DFT results

Ru [P63/mmc], freestanding 1.17-nm-thick (10-10)-oriented thin film, 10 atomic layers thick, both surfaces Ru-terminated and cut 0.78 Å above the subsurface layer, top surface covered by an ordered H overlayer of 8.7 atoms nm⁻² by r²SCAN (remark: not checked against measurements; magnetic here, unlike the bulk, perhaps spuriously) → adsorption energy per H atom relative to ½ H2 (negative = bound, no ZPE) -0.62 eV